| Crystal | Space group | Functional | Result |
|---|---|---|---|
| NaCu<sub>3</sub>F<sub>6</sub> | Cmmm | r2SCAN | saturation magnetic polarisation J<sub>s</sub> 0.19 T; spin polarization ratio at the Fermi level -100 % |
| TlCeMo2O8 | P-3m1 | r2SCAN+U | saturation magnetic polarisation J<sub>s</sub> 0.047 T |
| Mn<sub>5</sub>Ge | Cmmm | r2SCAN | saturation magnetic polarisation J<sub>s</sub> 0.33 T; spin polarization ratio at the Fermi level -2 % |
| Zr<sub>3</sub>Co<sub>2</sub>Rh | Cmmm | r2SCAN | saturation magnetic polarisation J<sub>s</sub> 0.31 T; spin polarization ratio at the Fermi level 54 % |
| VO<sub>2</sub>Te | C2/m | r2SCAN+U+rVV10 | saturation magnetic polarisation J<sub>s</sub> 0.20 T; spin polarization ratio at the Fermi level 25 % |
| barium cerium niobate (Ba<sub>2</sub>CeNbO<sub>6</sub>) | I4/m | r2SCAN+U | saturation magnetic polarisation J<sub>s</sub> 0.073 T |
| Y4ZnTe | Pnma | r2SCAN | saturation magnetic polarisation J<sub>s</sub> 0.014 T; spin polarization ratio at the Fermi level -15 % |
| Ni<sub>6</sub>Pt<sub>2</sub>Sb | P-1 | r2SCAN | saturation magnetic polarisation J<sub>s</sub> 0.35 T; spin polarization ratio at the Fermi level -56 % |
| C<sub>28</sub>H<sub>16</sub>N<sub>10</sub>NiS<sub>4</sub> | I-4 | r2SCAN+rVV10 | saturation magnetic polarisation J<sub>s</sub> 0.035 T |
| UCo<sub>5</sub> | R-3m | r2SCAN | saturation magnetic polarisation J<sub>s</sub> 0.73 T; spin polarization ratio at the Fermi level -60 % |
| CrFe4 | Fmmm | r2SCAN | saturation magnetic polarisation J<sub>s</sub> 1.89 T; spin polarization ratio at the Fermi level 8 % |
| Y<sub>2</sub>CuAl | Amm2 | r2SCAN | saturation magnetic polarisation J<sub>s</sub> 0.076 T; spin polarization ratio at the Fermi level 28 % |